DFT (r2SCAN) predicts that MgBe2Se3 (Cc, monoclinic) has a crystallographic density Dx of 3.88 g/cm3, an E_hull (compound itself excluded from the hull) of 49 meV per atom and a cohesive energy of 3.89 eV atom⁻¹. DFT (r2SCAN) gives LiCu2Zn2 (I4/mmm, tetragonal) a crystallographic density Dx of 6.86 g/cm3, an E_hull (compound itself excluded from the hull) of 39 meV per atom, a cohesive energy of 2.57 eV atom⁻¹ and a DOS(EF) of 0.25 per eV per atom. DFT (r2SCAN) gives URhGe (Pnma, orthorhombic) a crystallographic density Dx of 12.03 g/cm3, an E_hull (compound itself excluded from the hull) of -64 meV per atom, a cohesive energy of 5.67 eV atom⁻¹ and a DOS(EF) of 0.73 per eV per atom. rev-vdW-DF2 predicts that ScAsTe4 (Cmc21) (no spin) has a crystallographic density Dx of 5.98 g/cm3 and a DOS(EF) of 0.053 per eV per atom. rev-vdW-DF2 gives TiS3 (P21/m, monoclinic) a crystallographic density Dx of 3.25 g/cm3 and an E_hull (compound itself excluded from the hull) of -40 meV per atom. In experiments on TiS3 (P21/m), the density is 3.25 g/cm³ (x-ray). DFT (r2SCAN) predicts that rock-salt MgSe (Fm-3m) has a crystallographic density Dx of 4.18 g/cm3, an E_hull (compound itself excluded from the hull) of 11 meV per atom and a cohesive energy of 3.58 eV atom⁻¹. In the lab, it shows a density of 4.21 g/cm³ (rock salt). In the lab, MgSe (phase not stated) shows a cohesive energy of 662 kJ/mol (heats of formation). DFT (r2SCAN) predicts that LaGaTe2 (P21/m, monoclinic) has a crystallographic density Dx of 6.43 g/cm3, an E_hull (compound itself excluded from the hull) of 39 meV per atom and a cohesive energy of 4.08 eV atom⁻¹. DFT (r2SCAN) predicts that Sr2Ti3Ta4O18 (P21/c, monoclinic) has a crystallographic density Dx of 6.68 g/cm3, an E_hull (compound itself excluded from the hull) of 43 meV per atom and a cohesive energy of 6.99 eV atom⁻¹. DFT (r2SCAN) gives DyCuBi2 (P4/nmm, tetragonal) a crystallographic density Dx of 10.93 g/cm3, an E_hull (compound itself excluded from the hull) of 87 meV per atom and a DOS(EF) of 0.29 per eV per atom. DFT (r2SCAN) predicts that Ta5N6 (P63/mcm, hexagonal) has a crystallographic density Dx of 13.53 g/cm3, an E_hull (compound itself excluded from the hull) of 17 meV per atom, a cohesive energy of 7.50 eV atom⁻¹ and a DOS(EF) of 0.35 per eV per atom. DFT (r2SCAN) gives LaCu6 (P21/c) a crystallographic density Dx of 8.29 g/cm3, an E_hull (compound itself excluded from the hull) of 9 meV per atom, a cohesive energy of 4.01 eV atom⁻¹ and a DOS(EF) of 0.42 per eV per atom. DFT (r2SCAN) gives Ag2CdSiTe4 (I-4) a crystallographic density Dx of 5.69 g/cm3, an E_hull (compound itself excluded from the hull) of -2 meV per atom and a cohesive energy of 2.80 eV atom⁻¹. r2SCAN+rVV10 predicts that Cd4BeTe5 (I-4, tetragonal) has a crystallographic density Dx of 5.75 g/cm3, an E_hull (compound itself excluded from the hull) of 11 meV per atom and a cohesive energy of 2.67 eV atom⁻¹. DFT (r2SCAN) predicts that LiNbO3-type MgTiO3 (R3c, rhombohedral) has a crystallographic density Dx of 3.92 g/cm3, an E_hull (compound itself excluded from the hull) of 21 meV per atom and a cohesive energy of 6.20 eV atom⁻¹. In the lab, MgTiO3 (geikielite, R-3) shows a density of 3.895 g/cm³ (299 K, X-ray cell volume). r2SCAN+D4 gives ScSbS3 (R3m) a crystallographic density Dx of 3.83 g/cm3 and an E_hull (compound itself excluded from the hull) of 81 meV per atom. DFT (r2SCAN) gives Mg3Sc4O9 (R3, rhombohedral) a crystallographic density Dx of 3.59 g/cm3, an E_hull (compound itself excluded from the hull) of 176 meV per atom and a cohesive energy of 6.28 eV atom⁻¹.